Simulation summary

Q: What does DFT (r2SCAN) give for B in dilute solid solution in Ti2NbC3 (space group Pnma, no. 62)?
A: The solution energy of B on the C site is -0.15 eV, the enthalpy of solution of B substituting for C at the solubility limit is 0.88 eV and the volume change per B atom substituting for C is 2.1 Å3.

Q: What does DFT (r2SCAN) give for a dilute B solute in HfZr3C2 (space group P-3m1)?
A: The solution energy of B on the C site is -1.26 eV, the enthalpy of solution of B substituting for C at the solubility limit is 0.33 eV and the volume change per B atom substituting for C is 2.8 Å3.

Task: estimate the DFT (r2SCAN) result for B in dilute solid solution in Zr4GaC2 (space group Cmcm, no. 63).
Answer: solution energy of B on the C site -0.81 eV, enthalpy of solution of B substituting for C at the solubility limit 0.63 eV and volume change per B atom substituting for C 4.3 Å3

Q: What does DFT (r2SCAN) give for B in dilute solid solution in Ti7TaC8 (space group Fm-3m, no. 225)?
A: The solution energy of B on the C site is -0.05 eV, the enthalpy of solution of B substituting for C at the solubility limit is 1.14 eV and the volume change per B atom substituting for C is 2.2 Å3.

Task: estimate the DFT (r2SCAN) result for B in dilute solid solution in 211 MAX phase vanadium aluminum carbide.
Answer: solution energy of B on the C site -0.80 eV, enthalpy of solution of B substituting for C at the solubility limit 0.81 eV and volume change per B atom substituting for C 1.3 Å3